Computed values

Crystal & Symmetry & Case & Theory & Calculated band gap [eV] \\
\hline
Ga2SnTe & No. 122 & start: r²SCAN & GW (G0W0 from r2SCAN) & 0.5 \\